Calculated properties

Formula & Symmetry & Theory & Result \\
\hline
Ir2Cu2Pd & C2/m & OFR2 & near-Fermi-level density of states (DOS, window half-width ≈ 0.4 eV) 0.787 states/eV per atom; excess enthalpy over a mechanical mixture of R-3m Ir2Pd3 and R-3m Ir2Cu3 -39.31 meV atom⁻¹ \\
orthorhombic C3NbTaW & Fmm2, orthorhombic & DFT-PBEsol & near-Fermi-level density of states (DOS, window half-width ≈ 0.4 eV) 0.388 states/eV per atom \\